[HSE06 ΔSCF on r²SCAN geometries] amorphous In2O3, In atom (with a share of the trapped electrons; neighbours O at 2.14, 2.17, 2.24 and 2.24 Å; nearest metal In at 3.09 Å; 1.69 Å from the defect) at an O vacancy (charge 0; the missing O was bonded to 4 In; nearest metals In at 1.7 Å, In at 2.0 Å, In at 2.3 Å, In at 2.7 Å and In at 3.4 Å) (remark: not checked against measurements; a learned potential made the glass): core-level In 3d binding-energy shift (relative to its element's mean in the defect-free film) = -0.21 eV
[r²SCAN ΔSCF] amorphous InZnO_x (In/Zn = 2/1), In atom (with a share of the trapped electrons; neighbours O at 2.12, 2.16, 2.24 and 2.26 Å; nearest metal In at 2.92 Å; 2.81 Å from the defect) at interstitial H (charge -1; as a hydroxyl; nearest metals Zn at 2.5 Å, Zn at 2.6 Å, Zn at 2.6 Å, In at 2.7 Å and In at 2.8 Å) (remark: not checked against measurements; a learned potential made the glass; it may ionize in a larger cell; metals trap two of the electrons, and in HSE06 such forms are almost never as stable as charge +1; without the cell's charged background, about 0.2 eV higher per unit of positive charge): core-level In 3d binding-energy shift (relative to its element's mean in the defect-free film) = -0.26 eV